Simulation summary

CaRuZn in Imma was studied in N12, where its enthalpy of formation equals -0.1 eV/atom.